Calculated properties

Compound; Space group; Case; Theory; Remark; Result
m-HfO2; -; defect pair of a hafnium monovacancy and the hydrogen interstitial, charge -1, at a 3-fold site of O, C1 symmetry, local vibrational mode: the 2nd highest of 3, shared by the defect's O and H; r2SCAN meta-GGA; "the structure may be metastable in r2SCAN; the structure changed as it relaxed"; "share of the mode's kinetic energy (on the defect's O) 0.34; share of the mode's kinetic energy (on the defect's H) 0.32; share of the mode's kinetic energy (on an O 1.47 Å from the defect's O) 0.26; share of the mode's kinetic energy (on an O 0.97 Å from the defect's H) 0.06"
amorphous In-Ga-Zn oxide (In:Ga:Zn = 1:2:1); -; "O atom (neighbours Ga at 1.85 Å (which has 4 O), Ga at 1.86 Å (4 O), Ga at 1.88 Å (5 O); 2.97 Å from the defect) at an O vacancy holding one H (charge +1; as H on metal; the missing O was bonded to 3 Ga; nearest metals Ga at 1.9 Å, Ga at 2.3 Å, Ga at 2.3 Å, Zn at 2.5 Å and Ga at 3.4 Å)"; LAK ΔSCF on r²SCAN geometries; "not checked against measurements; a learned potential made the glass; without the cell's charged background, about 0.2 eV higher per unit of positive charge"; core-level O 1s binding-energy shift (relative to its element's mean in the defect-free film) 0.36 eV
PtAl2 intermetallic; Fm-3m; native platinum interstitial; DFT (PBEsol); the same calculation in r2SCAN missed its lab check on diffusion in compounds; "migration barrier 2.51 eV; activation energy of diffusion, formation plus migration (stoichiometric crystal at 300 °C) 2.87 eV"
amorphous 1:3:2 indium-gallium-zinc oxide; -; "Ga atom (neighbours O at 1.81, 1.82 and 1.84 Å; H at 1.69 Å; nearest metal Ga at 2.99 Å; 1.69 Å from the defect) at an O vacancy holding one H (charge +1; as H on metal; the missing O was bonded to 3 Ga; nearest metals Ga at 1.7 Å, Ga at 1.9 Å, Ga at 2.0 Å, Zn at 3.5 Å and Zn at 3.5 Å)"; r²SCAN ΔSCF; "not checked against measurements; a learned potential made the glass; without the cell's charged background, about 0.2 eV higher per unit of positive charge"; core-level Ga 2p binding-energy shift (relative to its element's mean in the defect-free film) 0.21 eV
one N atom replacing one O atom in amorphous In-Ga-Zn oxide (In:Ga:Zn atomic ratio 5:1:3); -; O site originally coordinated by Ga (1.88 Å) and three In (2.16, 2.18 and 2.23 Å); r2SCAN meta-GGA; "a learned potential made the glass; not checked against measurements, and a related check on crystals missed; a single hole may be bound too weakly; one site in one model"; "transition level below conduction band (+1/0) 0.48 eV; transition level below conduction band (0/-1) 0.18 eV; transition level above valence band (+1/0) 0.49 eV; transition level above valence band (0/-1) 0.79 eV"
underdense amorphous InGaZnO4 of density 5.53 g/cm³; -; "O atom (of a hydroxyl; neighbours Ga at 1.89 Å (which has 4 O), In at 2.16 Å (6 O); H at 1.010 Å; 1.01 Å from the defect) at interstitial H (charge -1; as a hydroxyl; nearest metals Ga at 2.3 Å, Zn at 2.6 Å, In at 2.8 Å, In at 2.8 Å and Zn at 2.9 Å)"; LAK ΔSCF on r²SCAN geometries; "a learned potential made the glass; it may ionize in a larger cell; metals trap two of the electrons, and in HSE06 such forms are almost never as stable as charge +1; includes a lasting rearrangement of the glass; without the cell's charged background, about 0.2 eV higher per unit of positive charge"; core-level O 1s binding-energy shift (relative to its element's mean in the defect-free film) 1.38 eV
gaseous SeO2Br2; -; name: dibromodioxoselenium; PBE0-D3(BJ)//ωB97X-D3(BJ); "not checked against measurements; the ion is at best metastable"; adiabatic ionization energy 10.88 eV
4H-SiC; -; defect pair of silicon-site arsenic and a silicon monovacancy, in the lowest-energy configuration along its migration path; HSE06 hybrid DFT; "a rival form or path lies close; not checked against measurements"; "lowest principal value of the elastic dipole (positive if it expands the crystal) (charge +1, Fermi level at the valence band top) -28.8 eV; middle principal value of the elastic dipole (positive if it expands the crystal) (charge +1, Fermi level at the valence band top) -2.0 eV; highest principal value of the elastic dipole (positive if it expands the crystal) (charge +1, Fermi level at the valence band top) 1.9 eV"
MgCu4Sn intermetallic; F-43m; r2SCAN-relaxed structure; HSE06 hybrid DFT; -; mean Fermi velocity 10.2 ×10⁵ m/s
gas-phase abstraction Ir(MeCp)(chd) + NH2 → Ir(cyclo[C(CH2)CHCHCHCH])(chd) + NH3; -; chd: 1,3-cyclohexadiene; ωB97X-D3(BJ); -; "C-H distance (reacting bond in the first reactant) 1.10 Å; C-H Mayer bond order (reacting bond in the first reactant) 0.96; Hirshfeld charge on the Ir in the first reactant 0.15 e; Hirshfeld charge on the C at the reaction site in the first reactant -0.11 e"
conversion of adsorbed H2O and adsorbed iodine into adsorbed HI and adsorbed OH on Co(0001); -; -; rev-vdW-DF2; -; "O-H distance in the transition state (breaking bond) 2.11 Å; H-I distance in the transition state (forming bond) 1.69 Å; magnitude of the transition state's imaginary frequency (rigid slab) 178 cm-1; net Bader charge on the adsorbate in the transition state -0.48 e; zero-point correction to the forward barrier -0.16 eV"
antipolar orthorhombic (Pbca) ZrO2 with Si on 6.25% of the cation sites; -; clamped to the polar phase's (111) plane at -2% biaxial strain, in its own lowest orientation, one quasi-random Zr30Si2O64 cell; r²SCAN+rVV10; -; "effective coordination number of Si 4.3; mean bond length of Si 1.714 Å; effective coordination number of Zr 6.7; mean bond length of Zr 2.135 Å; effective coordination number of O 3.1; mean bond length of O 2.081 Å"
Zr2Al intermetallic; I4/mcm; r2SCAN-relaxed structure; r²SCAN + spin-orbit coupling; -; "product ρλ of resistivity and mean free path (constant mean free path, along a) 15.4 ×10⁻¹⁶ Ω m²; product ρλ of resistivity and mean free path (constant mean free path, along c) 9.70 ×10⁻¹⁶ Ω m²; product ρλ of resistivity and mean free path (constant mean free path, from the conductivity's mean over directions) 12.9 ×10⁻¹⁶ Ω m²"
Si0.5Ge0.5(100)-(2×1), each dimer atom carrying one H, after 3.3 HCl per nm² have adsorbed; -; removal of one surface atom as SiCl3(g), cell area 1.23 nm²; rev-vdW-DF2//r²SCAN+rVV10; "not checked against measurements; a rebuilt layer, which a real surface needn't reach; an upper bound; one random arrangement of the alloy"; removal energy (at the easiest site found, with any ligands taken from the surface) 2.88 eV
Ru–Hg pair (neutral atoms, isolated); -; lowest electronic state found, head-on collision, vs. center-of-mass energy; scalar-relativistic PBE0; not checked against measurements; "distance of closest approach (at 1 eV) 2.243 Å; distance of closest approach (at 3 eV) 2.047 Å; distance of closest approach (at 10 eV) 1.792 Å; distance of closest approach (at 30 eV) 1.531 Å; distance of closest approach (at 100 eV) 1.235 Å; distance of closest approach (at 300 eV) 0.983 Å"
amorphous In-Ga-Zn oxide (In:Ga:Zn = 3:1:2); -; "O atom (bonded to 1 In and 3 Zn; 3.10 Å from the defect) at an O vacancy (charge 0; the missing O was bonded to 1 In, 1 Ga and 2 Zn; nearest metals Ga at 1.7 Å, In at 1.9 Å, Zn at 2.4 Å, Zn at 2.9 Å and Zn at 2.9 Å)"; r2SCAN meta-GGA; "not checked against measurements; a learned potential made the glass; includes a lasting rearrangement of the glass; with the core hole its sign may differ"; "initial-state O 1s binding-energy shift (relative to its element's mean in the defect-free film) 0.26 eV; initial-state O 1s binding-energy shift (relative to the same atom without the defect) 0.14 eV"
gas-phase ion-pair formation e⁻ + GeCl3(acac) → GeCl3⁻ + acac⁺ (rearranged) + e⁻; -; acac: acetylacetonato; B2GP-PLYP-D3(BJ)//ωB97X-D3(BJ); not checked against measurements; thermochemical threshold energy at 0 K 7.66 eV
aqueous-phase H2O2/HCl oxidation of the Si–Si bond in a SiH2(SiH3)-SiH3 cluster representing silicon; -; 3 extra explicit H2O, preassociated etchant at 1 mol/L, concerted oxidation; ωB97M-V/C-PCM//B3LYP-D4; this method missed its lab check; "Gibbs energy barrier at 25 °C (largest rise from the reactants or any minimum reached first) 142.6 kJ/mol; log10 of the Eyring rate per bond in s⁻¹ (25 °C, 1 mol/L of preassociated etchant) -12.2"
trimethylaluminum (TMA) adsorbed on clean Rh(111); -; adsorbed as the whole molecule, 1.01 per square nanometre; rev-vdW-DF2; the same calculation in r2SCAN+rVV10 missed its lab check; adsorption energy (against half a free Al2Me6 molecule) -1.79 eV
2H-WSe2; -; tungsten-site tantalum; r²SCAN+rVV10 with HSE06 band edges; "a further charge may be stable; this method missed its lab check"; "highest stable charge 0.00 e; lowest stable charge -1 e"
breaking of the Al-O bond in a cluster model of Al2O3, Al(OH)2(H2O)-OAl(OH)2(H2O), on reaction with H3PO4 in the aqueous phase; -; with 3 extra explicit water molecules and 1 M etchant, route where the new group first attaches to the metal; B3LYP-D4/C-PCM; "this method missed its lab check; the metal has fewer neighbors than in many solids, so may react far more easily than its film; the metal may hold too few waters; ωB97M-V's barriers on metals are below measured ones; forms with a further bridge, which can be much lower, were left out"; Gibbs energy rise at 25 °C (between the two points that set ωB97M-V's barrier) 47.3 kJ/mol
the reaction SiHF3* → SiHF2* + F* on Mo(111); -; -; non-spin-polarized r²SCAN+rVV10//rev-vdW-DF2; "the same calculation in rev-vdW-DF2 missed its lab check; these minima needn't be the lowest"; "forward barrier from the local minimum just before the transition state 0.099 eV; reverse barrier from the local minimum just after the transition state 1.338 eV"
TiN(111), with a full layer of O in the places of the next N, and H on one O in three; -; etch step *Ti + *OH + HCl(g) → *Ti-Cl + H2O(g) (HCl turning OH into H2O), 0.93 nm² cell; r²SCAN+rVV10; "not checked against measurements; a better way to the gas may need less; a lower path may exist; a surface atom is also pulled from its site"; overall barrier (largest rise from any state to a later one, desorption included) 2.76 eV
a single Cu adatom on one layer of pseudomorphic Cu on Ru(0001); -; -; RPBE; "not checked against measurements; the added element's arrangement is assumed"; hopping diffusion barrier in the easiest direction 0.080 eV
gas-phase protolysis IrCp(CO)2 + HI → IrI(CO)2 + CpH; -; -; PBE0-D3(BJ)//ωB97X-D3(BJ); the same calculation in ωB97M-V missed its lab check on transition metals' reaction enthalpies; reaction enthalpy at 298 K 73.7 kJ/mol
Ti–Ir pair (neutral atoms, isolated); -; lowest-energy state found, μ > 0 for Ir(δ+) polarity; scalar-relativistic r²SCAN; -; "dipole moment (1.3 Å apart) -0.07 D; dipole moment (1.4 Å apart) -0.34 D; dipole moment (1.5 Å apart) -0.51 D; dipole moment (1.6 Å apart) -0.87 D; dipole moment (1.8 Å apart) -2.08 D"
the aqueous cleavage of the Ge-Si bond of Ge(OH)3-SiH3 (a cluster model of SiGe) by OH⁻; -; 3 further explicit waters, etchant at 1 mol/L, associative path; ωB97M-V/C-PCM//B3LYP-D4; "this method missed its lab check; the change with temperature is unreliable; ωB97M-V's barriers for Ge and SiGe are far above those from measured etch rates"; log10 of the Eyring rate per bond in s⁻¹ (80 °C, 1 mol/L of etchant) 0.7
Al2SiO5 on GaN(0001); -; "O atom (bonded to 3 Al at 1.74 to 1.94 Å; 1.3 Å into the amorphous Al2SiO5 from the interface at the N face (000-1) of GaN) in a stack"; HSE06 hybrid DFT; one small model of the interface; intrinsic-atomic-orbital (IAO) charge of O (ground state) -0.90 e
polar orthorhombic (Pca21) Hf0.25Zr0.75O2 with Ce on 6.25% of the cation sites; -; fully relaxed Zr23Hf7Ce2O64 supercell, one special quasi-random structure; DFT-LDA; not checked against measurements; mean optical permittivity 5.58
CH2C(CH2)NC adsorbed on Ni/Si-terminated NiSi(111); -; -; rev-vdW-DF2; -; "net Bader charge on the adsorbate -2.30 e; work function change on adsorption (one adsorbate per 1.16 nm²) -0.54 eV; highest harmonic wavenumber of the adsorbate 3069 cm-1"
indium phosphide InP; -; indium-site tantalum, neutral defect with 2 unpaired electrons; r2SCAN meta-GGA; -; on-site force constant of Ta (in any direction) 15.6 eV/Å²
NH2 on clean GaN(10-10); -; adsorbed as the whole molecule, 1.01 per square nanometre; ωB97M-V//r²SCAN+rVV10; not checked against measurements; adsorption energy (negative if bound) -2.11 eV